Calculated properties

LiBiO<sub>3</sub> in R-3c, (11-20) face, 5.5 Å slab by TPSS (remark: doubtful: it includes the strain energy of another functional's geometry) → specific surface energy 0.95 J m-2
InGaO<sub>3</sub> in R-3, (0001) face, 4.7 Å slab by SevenNet-l3i5+D3(BJ) (machine-learned potential) → specific surface energy 1.41 J m-2
TaNbSb2 in Imm2, (100) surface, 7.3 Å film by LDA → specific surface energy 2.03 J m-2
PdBiSb in P-1, (010) surface, 10.9 Å film by LDA (remark: doubtful: it includes the strain energy of another functional's geometry) → specific surface energy 0.56 J m-2
FeMoSi<sub>2</sub> in P2<sub>1</sub>, (100) face, 13.9 Å slab by r2SCAN+rVV10 (remark: doubtful: it includes the strain energy of another functional's geometry) → specific surface energy 2.92 J m-2
TaNbC2 in P-6m2, (11-20) surface, 6.0 Å film by PET-MAD-S 1.6 (machine-learned potential) → specific surface energy 2.84 J m-2
Zr3Si2 in P4/mbm, (100) surface, 10.7 Å film by PET-OMat-S (machine-learned potential) → specific surface energy 2.08 J m-2
h-BN-type MgO, (11-20) face, 8.7 Å slab by GGA-PBEsol → specific surface energy 1.24 J m-2 [observed: MgO (phase not stated): surface energy 1.2 J/m² (single crystal, 77 K, approximate mean effective surface energy to initiate cleavage, pre-cracked and tested at -196 C, double-cantilever beam cleavage)]
NiCu in P-6m2, (11-20) face, 4.9 Å slab by GGA-PBEsol → specific surface energy 2.42 J m-2
HfO<sub>2</sub> in P4<sub>2</sub>/nmc, (100) face, 7.1 Å slab by MACE-MPA-0 (machine-learned potential) → specific surface energy 0.97 J m-2
GeC<sub>5</sub> in P3m1, (11-20) face, 4.1 Å slab by r²SCAN → specific surface energy 1.51 J m-2
B1 InN, (001) face, 4.7 Å slab by GGA-PBE → specific surface energy 0.73 J m-2